| Crystal | System | Theory | Remark | Result |
|---|---|---|---|---|
| baddeleyite-type hafnium(IV) oxide | Fe_i, net spin 3 μB at charge +1 and 2 μB at charge 0 | r2SCAN | the host also self-traps holes; such energies were too low in their lab check | photon energy of vertical emission on hole capture at charge 0, if radiative 2.74 eV |
| homogeneous gas-phase protolytic reaction between RuOF3I and HI producing RuOF2I2 and HF | - | PBE0-D3(BJ)//ωB97X-D3(BJ) | the same calculation in ωB97M-V missed its lab check on transition metals' reaction enthalpies | ΔH_rxn at 298 K -85.3 kJ/mol |